First-principles data

At the r2SCAN+U level, NiCrO₅P (C2/c) (remark: the magnetic order is undecided) shows a magnetization M of 0.12 μB/atom.

According to DFT-r2SCAN, NaInGe2O6 (C2/c) has a mass density of 5.01 g/cm^3, a decomposition energy ΔE_d (compound minus competing phases) of -18 meV atom⁻¹ and a cohesive energy (E_coh) of 4.74 eV/atom.

At the DFT-r2SCAN level, NiGeSe (P2₁3) shows an E_form of -0.29 eV/atom.

According to r2SCAN+rVV10, VAg₂KS₄ (I4̄) (spin-paired calculation) has an E_form of -0.70 eV/atom.

According to DFT-r2SCAN, Hf2Ta2N3 (R-3m) (no spin) has a mass density of 14.61 g/cm^3, a cohesive energy (E_coh) of 7.59 eV/atom and a D(E_F) of 0.37 per eV per atom.

At the r2SCAN+rVV10 level, GdIBr (P3̄m1) shows a mass density of 6.09 g/cm^3 and a cohesive energy (E_coh) of 4.15 eV/atom.

At the r2SCAN+rVV10 level, BiCuCa (P6₃/mmc) (spin-paired calculation) shows an E_form of -0.57 eV/atom.

At the DFT-r2SCAN level, AlFeMnO₄ (Imma) shows an atomic volume of 10.3 A^3/atom.

According to r2SCAN+rVV10, Sn₂AlAgEu₂ (P3m1) has a mass density of 7.37 g/cm^3, a decomposition energy ΔE_d (compound minus competing phases) of 17 meV atom⁻¹, a cohesive energy (E_coh) of 3.70 eV/atom and a D(E_F) of 0.27 per eV per atom.

At the DFT-r2SCAN level, johachidolite AlCaB₃O₇ shows an E_form of -2.96 eV/atom.

According to DFT-r2SCAN, Al₄ZrSc (P6₃mc) has a B_0 of 108 GPa.

According to DFT-r2SCAN, IrK₂O₄ (I4/mmm) has an E_form of -1.22 eV/atom.